DFT results

r2SCAN meta-GGA gives CuAlSeS [I212121] an incompressibility K of 79.6 GPa.
r2SCAN meta-GGA gives BaSc2Ge3O10 [No. 11] an incompressibility K of 88.8 GPa.
r2SCAN+rVV10 predicts that chalcopyrite copper aluminum ditelluride has an incompressibility K of 58.9 GPa.
r2SCAN meta-GGA gives La2Hf2O5Se2 [No. 139] an incompressibility K of 109 GPa.
r2SCAN meta-GGA gives Pd5Pt6Ag intermetallic [No. 71] an incompressibility K of 212 GPa.
r2SCAN meta-GGA gives NASICON-type silver titanium phosphate an incompressibility K of 141 GPa.
r2SCAN+rVV10 gives the bismuth tin sulfide Bi4SnS7 [No. 8] an incompressibility K of 41.7 GPa.
r2SCAN meta-GGA predicts that Bi4Ta3O14 [C2/c] has an incompressibility K of 98.6 GPa.
r2SCAN+U predicts that cubic NaWO3 has an incompressibility K of 206 GPa.
r2SCAN meta-GGA gives Er2SiO4Se [No. 57] an incompressibility K of 124 GPa.
r2SCAN+rVV10 predicts that BiInS3 [P21/m] has an incompressibility K of 37.6 GPa.
r2SCAN meta-GGA gives Sc3HfCu2 intermetallic [No. 123] an incompressibility K of 87.0 GPa.